With r²SCAN, we obtain for hexagonal Ta2VB6 (space group P6/mmm) a plasma energy of 6.14 eV, an rms Fermi velocity ⟨v_F²⟩^(1/2) of 6.60 ×10⁵ m/s, a ρ0 × λ of 9.53 ×10⁻¹⁶ Ω m², a minimum plasma frequency of 5.71 eV, a highest plasma frequency ωp in any direction of 6.34 eV and a ρλ along the most favorable axis of 8.91 ×10⁻¹⁶ Ω m². Calculations on orthorhombic EuPdTl2 (space group Cmcm) with r²SCAN yield a plasma energy of 4.16 eV, an rms Fermi velocity ⟨v_F²⟩^(1/2) of 5.21 ×10⁵ m/s, a ρ0 × λ of 16.1 ×10⁻¹⁶ Ω m², a minimum plasma frequency of 4.00 eV, a highest plasma frequency ωp in any direction of 4.43 eV and a ρλ along the most favorable axis of 13.9 ×10⁻¹⁶ Ω m².